DFT results

[PBEsol on r2SCAN geometries] W_i in amorphous Ta4N, relaxed from the largest voids, mean over sites (remark: not checked against measurements; a learned potential made the glass): dissolution energy relative to bulk W = 0.68 eV
[r2SCAN] a-InGaZnO (In:Ga:Zn = 2:1:1), O atom (neighbours Ga at 1.84 Å (which has 4 O), In at 2.15 Å (5 O), In at 2.16 Å (6 O); 3.11 Å from the defect) at an O vacancy holding one H (charge -1; as H on metal; the missing O was bonded to 2 In and 1 Ga; nearest metals Ga at 1.5 Å, In at 1.7 Å, In at 2.3 Å, Ga at 3.8 Å and In at 3.9 Å) (remark: not checked against measurements; a learned potential made the glass; metals trap two of the electrons, and in HSE06 such forms are almost never as stable as charge +1; without the cell's charged background, about 0.2 eV higher per unit of positive charge; with the core hole its sign may differ): initial-state contribution to the O 1s binding energy shift from the average over O atoms in the defect-free film = -0.20 eV, change in the atom's initial-state O 1s binding energy on introducing the defect = -0.37 eV
[r2SCAN with semicore states] a-InGaZnO (In:Ga:Zn = 2:3:1), In atom (bonded to 5 O at 2.13 to 2.19 Å), defect-free, quenched sample 2 (remark: such values missed their lab check, which had only other elements; a learned potential made the glass): indium-115 quadrupolar coupling C_Q = 229 MHz
[r2SCAN+rVV10] amorphous Al2O3 with 7.2 OH per nm², carrying the product of Mo(C6H6)2 → Mo(C6H6)* + C6H6, reaction Mo(C6H6)* + H2 → Mo(H2)* + C6H6 (with the co-reactant's H-H bond parted), 1.11 nm² cell (remark: not checked against measurements; one patch of a glass that a learned potential made; the precursor's own reaction is doubtful; the slab has a lower form): overall reaction energy, separated reactants to separated products = 1.04 eV